Computed values

Task: estimate the r2SCAN result for BaSc2ZrO6 (barium scandium zirconium oxide) (space group No. 12).
Answer: magnetic moment per atom 0.00 Bohr magnetons per atom

Q: What does r2SCAN give for BaGe2O4 (space group P21/c)?
A: The volume per atom is 18.8 Å^3/atom.

Q: What does r2SCAN+rVV10 give for the In-Al-Bi compound InAl3Bi4 (space group No. 215)?
A: The volume per atom is 33.3 Å^3/atom.

Task: estimate the r2SCAN result for Be2Al6O11 (beryllium aluminum oxide) (space group No. 4).
Answer: formation energy per atom -3.23 eV atom⁻¹

Q: What does r2SCAN+rVV10 give for LaMn2SnBi2 (space group P4/nmm)?
A: The formation energy per atom is -0.41 eV atom⁻¹.

Task: estimate the r2SCAN result for the (331) surface plane of pyrochlore Gd2Hf2O7.
Answer: surface formation energy 1.33 J m⁻²

Task: estimate the r2SCAN result for MnFe3B2 (manganese iron boride) (space group No. 59).
Answer: rigidity modulus 132 GPa and modulus of elasticity in tension 327 GPa

Task: estimate the PBEsol+DMFT at 600 K with a fixed double counting, paramagnetic result for the K-Mn-Ga compound KMnGa3 (space group No. 221).
Answer: band gap of the paramagnetic state from DMFT 0.0 eV, DMFT quasiparticle mass enhancement m*/m_b 1.94, linear specific-heat coefficient γ (DMFT, per f.u.) 21.8 mJ/(mol K²), equal-time local moment from DMFT 2.09 μB and local magnetic moment at long times in dynamical mean-field theory 0.81 μB

Task: estimate the r2SCAN result for orthorhombic perovskite SrRuO3.
Answer: maximum local magnetic moment 1.13 μB, saturation magnetisation μ_0M_s 0.38 T, magnitude of the spin polarisation of the Fermi-level density of states 100 % and min(E_non-FM) − E_FM 81 meV per magnetic atom
When it is measured, the ordered moment is 1.4 μB (perovskite, for Ru, neutron diffraction) and the saturation magnetisation is 0.25 T (orthorhombic, 0 K).

Q: What does r2SCAN give for Ta6MnCo9Si2 (space group P-3m1)?
A: The volume per atom is 12.6 Å^3/atom.

Q: What does r2SCAN give for La2ThSi3O11 (space group No. 201)?
A: The magnetic moment per atom is 0.00 Bohr magnetons per atom.

Task: estimate the r2SCAN result for Sc6FeTe2 (space group P-62m).
Answer: volume per atom 22.0 Å^3/atom

Task: estimate the r2SCAN result for Ca2RhSi (calcium rhodium silicide) (space group No. 63).
Answer: calculated density 3.99 g/cm3, energy relative to competing phases 116 meV/atom, cohesive energy E_c 4.16 eV atom⁻¹ and DOS at the Fermi level 0.45 per eV per atom

Q: What does r2SCAN+U give for Mn3PdF8 (manganese palladium fluoride) (space group No. 148)?
A: The calculated density is 4.82 g/cm3 and the energy relative to competing phases is 24 meV/atom.

Q: What does r2SCAN give for Li7Ti2S6 (space group R-3)?
A: The volume per atom is 15.7 Å^3/atom.

Q: What does HSE06 give for Y2CuO4 (yttrium copper oxide) (space group No. 64)?
A: The theoretical smallest direct band-gap energy E_g,dir is 3.40 eV, the calculated density is 5.80 g/cm3 and the energy relative to competing phases is 35 meV/atom.

Task: estimate the r2SCAN+rVV10 result for BaYAuTe3 (barium yttrium gold telluride) (space group No. 63).
Answer: bulk modulus K 43 GPa

Q: What does r2SCAN+U give for CaNiSi2O6 (space group No. 15)?
A: The magnetic moment per atom is 0.00 Bohr magnetons per atom.

Task: estimate the r2SCAN result for MnGa2Si3 (manganese gallium silicide) (space group No. 3).
Answer: volume per atom 15.5 Å^3/atom

Task: estimate the r2SCAN result for the Mo-Pd-Cu compound Mo2PdCu (space group No. 4).
Answer: theoretical VBM–CBM gap 0.00 eV

Q: What does r2SCAN+U give for SrMnWO6 (strontium manganese tungsten oxide) (space group No. 216)?
A: The magnetic moment per atom is 0.00 Bohr magnetons per atom.

Q: What does r2SCAN+rVV10 give for Sn3S5 (tin sulfide) (space group No. 6)?
A: The formation energy per atom is -0.50 eV atom⁻¹.

Q: What does r2SCAN give for InGe3N5 (space group Pm)?
A: The theoretical smallest direct band-gap energy E_g,dir is 1.82 eV.

Q: What does r2SCAN give for Mg3Ta2N4 (magnesium tantalum nitride) (space group No. 11)?
A: The calculated density is 7.84 g/cm3, the energy relative to competing phases is 49 meV/atom, the cohesive energy E_c is 5.63 eV atom⁻¹ and the DOS at the Fermi level is 0.13 per eV per atom.

Task: estimate the r2SCAN+rVV10 result for HfNiAs2 (space group P-6m2).
Answer: calculated density 9.58 g/cm3, cohesive energy E_c 5.16 eV atom⁻¹ and DOS at the Fermi level 0.468 per eV per atom

Q: What does HSE06 give for Li2MnS2 (space group I4/mmm)?
A: The theoretical smallest direct band-gap energy E_g,dir is 2.98 eV.

Task: estimate the r2SCAN result for Ti2MoN4 (titanium molybdenum nitride) (space group No. 63).
Answer: formation energy per atom -1.32 eV atom⁻¹

Q: What does r2SCAN give for VCu (space group Cmme)?
A: The magnetic moment per atom is 0.00 Bohr magnetons per atom.

Task: estimate the r2SCAN result for In5Si2 (indium silicide) (space group No. 164).
Answer: volume per atom 25.3 Å^3/atom

Q: What does r2SCAN+rVV10 give for NiPtS2 (nickel platinum sulfide) (space group No. 84)?
A: The calculated density is 8.41 g/cm3, the energy relative to competing phases is 23 meV/atom and the cohesive energy E_c is 4.79 eV atom⁻¹.

Q: What does r2SCAN give for CaPd2SeO6 (space group No. 65)?
A: The formation energy per atom is -1.07 eV atom⁻¹.

Q: What does r2SCAN give for Fe3N3H2 (space group No. 63)?
A: The calculated density is 4.47 g/cm3, the energy relative to competing phases is 116 meV/atom and the cohesive energy E_c is 4.22 eV atom⁻¹.